Formula; Symmetry; Case; Functional; Remark; Result
BiVP2Br2; Pm; -; LDA; -; "density of states within about 0.4 eV of the Fermi level 0.416 states/eV per atom; largest spin moment on one atom 0.000 μB"
SrCuOS; Pm; Se_S defect (next to 1 Cu), site fraction 1/8; LDA; doubtful; density of states within about 0.4 eV of the Fermi level 0.328 states/eV per atom
Si5C; P3m1; N_C defect, site fraction 1/4; vdW-DF; -; density of states within about 0.4 eV of the Fermi level 0.141 states/eV per atom
NbMoSe3Te; P3m1; Vac_Se[0] defect (site 2 of 3), biaxial ε∥ = +0.8%, (0001) plane in the ordered lattice's basis, cell size 24 atoms; rev-vdW-DF2; doubtful; density of states within about 0.4 eV of the Fermi level 0.343 states/eV per atom
Sn2GeSi; P3m1; -; LDA; -; density of states within about 0.4 eV of the Fermi level 0.148 states/eV per atom
Fe3Co2Ni; Cmmm; Vac_Co[0] defect, 24 atoms per supercell; GGA-PBE; -; "density of states within about 0.4 eV of the Fermi level 0.919 states/eV per atom; spin polarisation near the Fermi level -65.90 %; net spin moment of the cell 47.57 μB; largest spin moment on one atom 2.787 μB"
Ti2GeSi3; P2/c; -; revPBE; -; density of states within about 0.4 eV of the Fermi level 0.369 states/eV per atom
Si2CGe; R3m; As_C defect (site 2 of 2), site fraction 1/8; GGA-PBEsol; -; density of states within about 0.4 eV of the Fermi level 0.161 states/eV per atom